MnWO4 [No. 63], Mn(i)⁰, simulation box of 36 atoms
functional: PBEsol+DMFT
remark: not the ground state
maximum PM-phase persistent d-shell moment: 4.838 μ_B
maximum instantaneous local moment of a d shell: 4.855 μ_B

Sc2ZrCo3 [No. 123], Ta(Sc), substituted fraction x = 1/8
functional: PBEsol+DMFT
maximum PM-phase persistent d-shell moment: 0.427 μ_B
maximum instantaneous local moment of a d shell: 1.483 μ_B

Hf3VS2Se6 [Cm], neutral Hf vacancy (next to 1 S and 5 Se), 36-atom cell
functional: PBEsol+DMFT
maximum PM-phase persistent d-shell moment: 1.115 μ_B
maximum instantaneous local moment of a d shell: 1.994 μ_B

IrCoCuAl, film with its surfaces parallel to the (110) planes, ≈8 Å thick, Al → Ga substitution at the outermost Al sites
functional: PBEsol+DMFT
maximum PM-phase persistent d-shell moment: 1.467 μ_B
maximum instantaneous local moment of a d shell: 1.790 μ_B
quasi-particle mass in units of the bare band mass: 2.756

CaVF4 [I41md], Cl substituting for F (next to 1 Ca and 2 V), 1 in 16
functional: PBEsol+DMFT
maximum PM-phase persistent d-shell moment: 2.977 μ_B
maximum instantaneous local moment of a d shell: 3.009 μ_B

CdCo2F6 [No. 162]
functional: PBEsol+DMFT
maximum PM-phase persistent d-shell moment: 2.930 μ_B
maximum instantaneous local moment of a d shell: 2.941 μ_B

VPt3 [Pm-3m]
functional: PBEsol+DMFT
maximum PM-phase persistent d-shell moment: 1.317 μ_B
maximum instantaneous local moment of a d shell: 2.200 μ_B

Zr2Fe3Ge [P63/mmc], neutral Zr vacancy, 36-atom cell
functional: PBEsol+DMFT
maximum PM-phase persistent d-shell moment: 1.257 μ_B
maximum instantaneous local moment of a d shell: 2.126 μ_B

double perovskite La2CoPtO6, V(O)⁰ (site 2 of 3), simulation box of 40 atoms
functional: PBEsol+DMFT
maximum PM-phase persistent d-shell moment: 2.792 μ_B
maximum instantaneous local moment of a d shell: 2.837 μ_B

Mg3NbCo8 [No. 156]
functional: PBEsol+DMFT
maximum PM-phase persistent d-shell moment: 0.543 μ_B
maximum instantaneous local moment of a d shell: 1.796 μ_B

MnCo3Al2 [No. 164]
functional: PBEsol+DMFT
maximum PM-phase persistent d-shell moment: 3.287 μ_B
maximum instantaneous local moment of a d shell: 3.498 μ_B

MnGa [No. 166]
functional: PBEsol+DMFT
maximum PM-phase persistent d-shell moment: 1.964 μ_B
maximum instantaneous local moment of a d shell: 2.664 μ_B

NbRh [No. 123], (101) face, 9.1 Å thick
functional: PBEsol+DMFT
maximum PM-phase persistent d-shell moment: 0.198 μ_B
maximum instantaneous local moment of a d shell: 1.774 μ_B
quasi-particle mass in units of the bare band mass: 1.149

Mn2SnF6 [No. 162], (11-20) face, 11.1 Å thick
functional: PBEsol+DMFT
maximum PM-phase persistent d-shell moment: 4.917 μ_B
maximum instantaneous local moment of a d shell: 4.925 μ_B

Co5Te6 [No. 148], (10-11) face, 5.4 Å thick
functional: PBEsol+DMFT
maximum PM-phase persistent d-shell moment: 0.468 μ_B
maximum instantaneous local moment of a d shell: 1.483 μ_B
quasi-particle mass in units of the bare band mass: 1.634

rutile VO2, P(O), substituted fraction x = 1/16
functional: PBEsol+DMFT
maximum PM-phase persistent d-shell moment: 1.273 μ_B
maximum instantaneous local moment of a d shell: 1.806 μ_B

Co4NiSi5 [No. 83], Si(Co)⁰, simulation box of 30 atoms
functional: PBEsol+DMFT
maximum PM-phase persistent d-shell moment: 0.132 μ_B
maximum instantaneous local moment of a d shell: 1.308 μ_B

Fe2Sb3 [No. 167], (10-11) face, 10.4 Å thick
functional: PBEsol+DMFT
maximum PM-phase persistent d-shell moment: 1.909 μ_B
maximum instantaneous local moment of a d shell: 2.342 μ_B
quasi-particle mass in units of the bare band mass: 2.740

Ta3WMo2 [No. 123]
functional: PBEsol+DMFT
maximum PM-phase persistent d-shell moment: 0.052 μ_B
maximum instantaneous local moment of a d shell: 1.728 μ_B
quasi-particle mass in units of the bare band mass: 1.040

Ti4C3O [No. 65], V(C)⁰ (site 2 of 2), simulation box of 32 atoms
functional: PBEsol+DMFT
maximum PM-phase persistent d-shell moment: 0.086 μ_B
maximum instantaneous local moment of a d shell: 1.513 μ_B

ZrNi2Al5 [No. 139]
functional: PBEsol+DMFT
maximum PM-phase persistent d-shell moment: 0.025 μ_B
maximum instantaneous local moment of a d shell: 0.924 μ_B
quasi-particle mass in units of the bare band mass: 1.076

RuB, film with its surfaces parallel to the (11-20) planes, ≈7 Å thick, Ru → Fe substitution at the outermost Ru sites
functional: PBEsol+DMFT
maximum PM-phase persistent d-shell moment: 1.426 μ_B
maximum instantaneous local moment of a d shell: 2.063 μ_B
quasi-particle mass in units of the bare band mass: 3.303

K2LiRhF6 [No. 225]
functional: PBEsol+DMFT
maximum PM-phase persistent d-shell moment: 0.000 μ_B
maximum instantaneous local moment of a d shell: 0.792 μ_B

NbWIr3Co3 [No. 38], Cu(Ir) (site 1 of 2), substituted fraction x = 1/12
functional: PBEsol+DMFT
maximum PM-phase persistent d-shell moment: 0.489 μ_B
maximum instantaneous local moment of a d shell: 1.719 μ_B

WMo2Al [No. 131]
functional: PBEsol+DMFT
maximum PM-phase persistent d-shell moment: 0.047 μ_B
maximum instantaneous local moment of a d shell: 1.750 μ_B
quasi-particle mass in units of the bare band mass: 1.068

Hf5Mn4Ru [No. 123]
functional: PBEsol+DMFT
maximum PM-phase persistent d-shell moment: 1.555 μ_B
maximum instantaneous local moment of a d shell: 2.455 μ_B
quasi-particle mass in units of the bare band mass: 2.268

IrPdNi2Si2 [No. 99], Pd(Si)⁰ (next to 1 Ir, 4 Ni and 4 Pd), simulation box of 24 atoms
functional: PBEsol+DMFT
maximum PM-phase persistent d-shell moment: 0.135 μ_B
maximum instantaneous local moment of a d shell: 0.986 μ_B

CoPtNiAl [Cm], Sn substituting for Al, 1 in 9
functional: PBEsol+DMFT
maximum PM-phase persistent d-shell moment: 0.782 μ_B
maximum instantaneous local moment of a d shell: 1.579 μ_B

CaNb6Sn6 [P6/mmm]
functional: PBEsol+DMFT
maximum PM-phase persistent d-shell moment: 0.103 μ_B
maximum instantaneous local moment of a d shell: 1.740 μ_B

MnCu4S5 [No. 82]
functional: PBEsol+DMFT
maximum PM-phase persistent d-shell moment: 1.453 μ_B
maximum instantaneous local moment of a d shell: 2.410 μ_B
quasi-particle mass in units of the bare band mass: 2.671

MoVPtWSe8 [No. 3]
functional: PBEsol+DMFT
maximum PM-phase persistent d-shell moment: 0.435 μ_B
maximum instantaneous local moment of a d shell: 1.915 μ_B
quasi-particle mass in units of the bare band mass: 1.271

Rh5CoAl4 [No. 123], (110) face, 4.2 Å thick
functional: PBEsol+DMFT
maximum PM-phase persistent d-shell moment: 1.833 μ_B
maximum instantaneous local moment of a d shell: 2.011 μ_B